SCAN gives La2Se2HF (P-6m2) a volume per atom of 20.5 Å³/atom.

SOGGA predicts that BSi₂As (I-42d) has a volume per atom of 16.0 Å³/atom.